DFT-LDA gives Ir4SO3Cl4 (P3m1) (remark: doubtful: it relaxed to a cell whose proportions differ from the given one's by over 8%) a computed bandgap of 0.79 eV. GGA-PBEsol gives SrPb₂Br₅Cl (Cm, monoclinic) a computed bandgap of 3.31 eV. GGA-PBEsol predicts that Ga₄N₃As (P3m1, trigonal) ((101̄0) plane strained biaxially by +3%, remaining dimensions unchanged) has a computed bandgap of 0.00 eV. HSE gives MgYScPt2 (F222) a computed bandgap of 0.00 eV. WC gives AuNi (Pm3̄m, cubic) a computed bandgap of 0.00 eV. HSE gives ordered RbInSi₀.₅Ge₁.₅O₆ (P1, triclinic) (same cell size and shape as K₂In₂SiGe₃O₁₂) a computed bandgap of 4.73 eV. WC predicts that TiMnCoGe (F4̄3m, cubic) (remark: doubtful: the gap is so narrow that the bands may be crossed or inverted) has a computed bandgap of 0.09 eV. MS-B86bl gives PtSe (R3m, rhombohedral) (biaxially strained by +1% in the (0001) plane) a computed bandgap of 0.00 eV. HISS predicts that Mg2ScWS3O3 (P1) has a computed bandgap of 0.00 eV. TASK gives MgZnO2 (P4/nmm) a computed bandgap of 3.67 eV. When Mg0.5Zn0.5O (alloy) is measured, the band gap is 4.5 eV (film, metastable solid solution). LC-ωPBE gives Lu₂S₂Se (Immm, orthorhombic) a computed bandgap of 7.28 eV. HSE predicts that ordered Ba₀.₅Ca₀.₅ZnIn (P3̄m1, trigonal) has a computed bandgap of 0.00 eV. B1WC gives K₄ZnSb₂ (R3̄m, rhombohedral) a computed bandgap of 1.68 eV. HISS gives LaScGa₂ (Fm3̄m, cubic) a computed bandgap of 0.00 eV. sX-LDA gives LiCa₂AgBr₆ (R3, rhombohedral) (+4.5% [11̄00] uniaxial strain, lateral dimensions fixed) a computed bandgap of 4.28 eV. GGA-PBEsol gives RuNiAgAl2 (I4mm) (+2.25% biaxial strain in the (001) plane, other dimensions held) a computed bandgap of 0.00 eV. HISS predicts that Ba₃LaO₄ (C2/m, monoclinic) (biaxially strained by -3% in the (001) plane) has a computed bandgap of 0.00 eV. r²SCAN gives Ga₅AlPSb₅ (P3m1, trigonal) (same cell size and shape as Ga₅AlPAs₅) a computed bandgap of 0.00 eV. SCAN gives L12 MnPt3 (Pm-3m) (+1% biaxial strain in the (111) plane) a computed bandgap of 0.00 eV. HSE gives Al4AsSb3 (I-42m) a computed bandgap of 1.68 eV. HSE predicts that Ba5SrO2S4 (C2/m) has a computed bandgap of 3.11 eV. HSE gives SrMgRh₂N₂ (P4/mmm, tetragonal) a computed bandgap of 0.00 eV. GGA-PBEsol gives LaW2Si2C (P4/mmm) a computed bandgap of 0.00 eV. HSE gives Mo2Ru2CoIrSi6 (Fmm2) (+2.4% shear strain between [010] and [001]) a computed bandgap of 0.00 eV.